Computed values

With r²SCAN with spin–orbit coupling, we obtain for mobile holes (h⁺) in MgAsS₃ (C2/m) a S (900 K, doping 1e+18 cm⁻³) of 822 μV K⁻¹, a S (900 K, doping 1e+19 cm⁻³) of 624 μV K⁻¹, a S (900 K, doping 1e+20 cm⁻³) of 425 μV K⁻¹ and a S (900 K, doping 1e+21 cm⁻³) of 228 μV K⁻¹.
With r²SCAN with spin–orbit coupling, we obtain for holes in Ba2WO3F4 (Cc) (remark: The holes are so heavy that they may hop rather than move in bands, which the calculation assumes) a S (900 K, doping 1e+18 cm⁻³) of 854 μV K⁻¹, a S (900 K, doping 1e+19 cm⁻³) of 656 μV K⁻¹, a S (900 K, doping 1e+20 cm⁻³) of 457 μV K⁻¹ and a S (900 K, doping 1e+21 cm⁻³) of 258 μV K⁻¹.
With r²SCAN with spin–orbit coupling, we obtain for n-type conduction in Na₂SiO₃ (Cmc2₁) a S (900 K, doping 1e+18 cm⁻³) of -542 μV K⁻¹, a S (900 K, doping 1e+19 cm⁻³) of -345 μV K⁻¹ and a S (900 K, doping 1e+20 cm⁻³) of -162 μV K⁻¹.
With r²SCAN with spin–orbit coupling, we obtain for mobile holes (h⁺) in Cu₂SiSe₃ (Cc) (remark: The undoped crystal's own electrons and holes change the coefficient by 10 μV/K or more up to 10¹⁸ per cm³ at 600 K and up to 10¹⁹ at 900 K, and the second set's often at heavier doping and lower temperature too. Those values, of which some even have their sign reversed, hang on the gap, and on giving electrons and holes the same relaxation time. r2SCAN usually makes a gap too narrow. HSE06 gives these bands a gap of 1.37 eV) a S (900 K, doping 1e+18 cm⁻³) of -17 μV K⁻¹, a S (900 K, doping 1e+19 cm⁻³) of 492 μV K⁻¹, a S (900 K, doping 1e+20 cm⁻³) of 336 μV K⁻¹ and a S (900 K, doping 1e+21 cm⁻³) of 157 μV K⁻¹.
With r²SCAN with spin–orbit coupling, we obtain for electrons in CdZn3O4 (P3m1) (remark: The undoped crystal's own electrons and holes change the coefficient by 10 μV/K or more up to 10¹⁸ per cm³ at 900 K, and the second set's often at heavier doping and lower temperature too. Those values hang on the gap, and on giving electrons and holes the same relaxation time. r2SCAN usually makes a gap too narrow. HSE06 gives these bands a gap of 1.70 eV) a S (900 K, doping 1e+18 cm⁻³) of -285 μV K⁻¹, a S (900 K, doping 1e+19 cm⁻³) of -218 μV K⁻¹ and a S (900 K, doping 1e+20 cm⁻³) of -87 μV K⁻¹.
Calculations on mobile holes (h⁺) in Sr₄Sn₄O₁₁ (P1) with HSE06 with spin–orbit coupling yield a S (900 K, doping 1e+18 cm⁻³) of 642 μV K⁻¹, a S (900 K, doping 1e+19 cm⁻³) of 444 μV K⁻¹, a S (900 K, doping 1e+20 cm⁻³) of 247 μV K⁻¹ and a S (900 K, doping 1e+21 cm⁻³) of 70 μV K⁻¹.
With HSE06 with spin–orbit coupling, we obtain for n-type conduction in ordered Ba₀.₂Sr₀.₈O (C2/m) a S (900 K, doping 1e+18 cm⁻³) of -658 μV K⁻¹, a S (900 K, doping 1e+19 cm⁻³) of -460 μV K⁻¹, a S (900 K, doping 1e+20 cm⁻³) of -266 μV K⁻¹ and a S (900 K, doping 1e+21 cm⁻³) of -99 μV K⁻¹.
Calculations on mobile holes (h⁺) in SrErCuS₃ (Cmcm) with r²SCAN with spin–orbit coupling yield a S (900 K, doping 1e+18 cm⁻³) of 731 μV K⁻¹, a S (900 K, doping 1e+19 cm⁻³) of 533 μV K⁻¹, a S (900 K, doping 1e+20 cm⁻³) of 338 μV K⁻¹ and a S (900 K, doping 1e+21 cm⁻³) of 158 μV K⁻¹.
With r²SCAN with spin–orbit coupling, we obtain for mobile holes (h⁺) in ordered Hf₀.₂₅Zr₀.₇₅S₂ (R3̄m) (remark: The undoped crystal's own electrons and holes change the coefficient by 10 μV/K or more up to 10¹⁸ per cm³ at 900 K, and the second set's often at heavier doping and lower temperature too. Those values hang on the gap, and on giving electrons and holes the same relaxation time. r2SCAN usually makes a gap too narrow. HSE06 gives these bands a gap of 1.60 eV) a S (900 K, doping 1e+18 cm⁻³) of 601 μV K⁻¹, a S (900 K, doping 1e+19 cm⁻³) of 527 μV K⁻¹, a S (900 K, doping 1e+20 cm⁻³) of 332 μV K⁻¹ and a S (900 K, doping 1e+21 cm⁻³) of 147 μV K⁻¹.
Calculations on mobile holes (h⁺) in ZnC₄N₆ (Pnma) with r²SCAN with spin–orbit coupling (remark: The holes are so heavy that they may hop rather than move in bands, which the calculation assumes) yield a S (900 K, doping 1e+18 cm⁻³) of 867 μV K⁻¹, a S (900 K, doping 1e+19 cm⁻³) of 669 μV K⁻¹, a S (900 K, doping 1e+20 cm⁻³) of 470 μV K⁻¹ and a S (900 K, doping 1e+21 cm⁻³) of 271 μV K⁻¹.
Calculations on mobile holes (h⁺) in Ba₂SrO₃ (Immm) with r²SCAN with spin–orbit coupling yield a S (900 K, doping 1e+18 cm⁻³) of 798 μV K⁻¹, a S (900 K, doping 1e+19 cm⁻³) of 600 μV K⁻¹, a S (900 K, doping 1e+20 cm⁻³) of 402 μV K⁻¹ and a S (900 K, doping 1e+21 cm⁻³) of 205 μV K⁻¹.
With HSE06 with spin–orbit coupling, we obtain for mobile holes (h⁺) in CaTe₂O₅ (P2₁/c) a S (900 K, doping 1e+18 cm⁻³) of 789 μV K⁻¹, a S (900 K, doping 1e+19 cm⁻³) of 590 μV K⁻¹, a S (900 K, doping 1e+20 cm⁻³) of 392 μV K⁻¹ and a S (900 K, doping 1e+21 cm⁻³) of 197 μV K⁻¹.
With r²SCAN with spin–orbit coupling, we obtain for n-type conduction in BaPd(SeO₃)₂ (C2/c) a S (900 K, doping 1e+18 cm⁻³) of -797 μV K⁻¹, a S (900 K, doping 1e+19 cm⁻³) of -598 μV K⁻¹, a S (900 K, doping 1e+20 cm⁻³) of -400 μV K⁻¹ and a S (900 K, doping 1e+21 cm⁻³) of -196 μV K⁻¹.
Calculations on electrons in TcO3F (P21/c) with r²SCAN with spin–orbit coupling yield a S (900 K, doping 1e+18 cm⁻³) of -816 μV K⁻¹, a S (900 K, doping 1e+19 cm⁻³) of -617 μV K⁻¹, a S (900 K, doping 1e+20 cm⁻³) of -419 μV K⁻¹ and a S (900 K, doping 1e+21 cm⁻³) of -221 μV K⁻¹.
With r²SCAN with spin–orbit coupling, we obtain for n-type conduction in cubic antiperovskite Sr₃PN (remark: The undoped crystal's own electrons and holes change the coefficient by 10 μV/K or more up to 10¹⁸ per cm³ at 900 K, and the second set's often at heavier doping and lower temperature too. Those values hang on the gap, and on giving electrons and holes the same relaxation time. r2SCAN usually makes a gap too narrow. HSE06 gives these bands a gap of 1.29 eV) a S (900 K, doping 1e+18 cm⁻³) of -381 μV K⁻¹, a S (900 K, doping 1e+19 cm⁻³) of -381 μV K⁻¹, a S (900 K, doping 1e+20 cm⁻³) of -198 μV K⁻¹ and a S (900 K, doping 1e+21 cm⁻³) of -71 μV K⁻¹.
Calculations on electrons in orthorhombic PdSe2 (Pbca) with HSE06 with spin–orbit coupling yield a S (900 K, doping 1e+18 cm⁻³) of -130 μV K⁻¹, a S (900 K, doping 1e+19 cm⁻³) of -350 μV K⁻¹, a S (900 K, doping 1e+20 cm⁻³) of -250 μV K⁻¹ and a S (900 K, doping 1e+21 cm⁻³) of -106 μV K⁻¹.
Calculations on electrons in InAlSnF6 (Cm) with r²SCAN with spin–orbit coupling yield a S (900 K, doping 1e+18 cm⁻³) of -718 μV K⁻¹, a S (900 K, doping 1e+19 cm⁻³) of -520 μV K⁻¹, a S (900 K, doping 1e+20 cm⁻³) of -326 μV K⁻¹ and a S (900 K, doping 1e+21 cm⁻³) of -159 μV K⁻¹.
Calculations on n-type conduction in Sr₃Ta₂O₈ (C2/c) with r²SCAN with spin–orbit coupling yield a S (900 K, doping 1e+18 cm⁻³) of -781 μV K⁻¹, a S (900 K, doping 1e+19 cm⁻³) of -582 μV K⁻¹, a S (900 K, doping 1e+20 cm⁻³) of -384 μV K⁻¹ and a S (900 K, doping 1e+21 cm⁻³) of -186 μV K⁻¹.
With r²SCAN with spin–orbit coupling, we obtain for n-type conduction in Y₄N₂SeS₂ (C2/m) a S (900 K, doping 1e+18 cm⁻³) of -672 μV K⁻¹, a S (900 K, doping 1e+19 cm⁻³) of -474 μV K⁻¹, a S (900 K, doping 1e+20 cm⁻³) of -276 μV K⁻¹ and a S (900 K, doping 1e+21 cm⁻³) of -84 μV K⁻¹.
Calculations on n-type conduction in Ca₅Ge₃O₁₁ (P1̄) with r²SCAN with spin–orbit coupling yield a S (900 K, doping 1e+18 cm⁻³) of -541 μV K⁻¹, a S (900 K, doping 1e+19 cm⁻³) of -344 μV K⁻¹ and a S (900 K, doping 1e+20 cm⁻³) of -160 μV K⁻¹.
With HSE06 with spin–orbit coupling, we obtain for n-type conduction in Ca₂PO₃N (Pnma) a S (900 K, doping 1e+18 cm⁻³) of -573 μV K⁻¹, a S (900 K, doping 1e+19 cm⁻³) of -376 μV K⁻¹, a S (900 K, doping 1e+20 cm⁻³) of -192 μV K⁻¹ and a S (900 K, doping 1e+21 cm⁻³) of -90 μV K⁻¹.
With HSE06 hybrid DFT, we obtain for holes in Pr2O2Se (P-3m1) a S (900 K, doping 1e+18 cm⁻³) of 706 μV K⁻¹, a S (900 K, doping 1e+19 cm⁻³) of 507 μV K⁻¹, a S (900 K, doping 1e+20 cm⁻³) of 310 μV K⁻¹ and a S (900 K, doping 1e+21 cm⁻³) of 124 μV K⁻¹.
With HSE06 with spin–orbit coupling, we obtain for holes in B2 RhGa (Pm-3m) a S (900 K, doping 1e+18 cm⁻³) of -9 μV K⁻¹, a S (900 K, doping 1e+19 cm⁻³) of -9 μV K⁻¹, a S (900 K, doping 1e+20 cm⁻³) of -9 μV K⁻¹ and a S (900 K, doping 1e+21 cm⁻³) of -8 μV K⁻¹.
Calculations on n-type conduction in cubic HfO₂ (Fm3̄m) with HSE06 with spin–orbit coupling yield a S (900 K, doping 1e+18 cm⁻³) of -733 μV K⁻¹, a S (900 K, doping 1e+19 cm⁻³) of -535 μV K⁻¹, a S (900 K, doping 1e+20 cm⁻³) of -340 μV K⁻¹ and a S (900 K, doping 1e+21 cm⁻³) of -168 μV K⁻¹.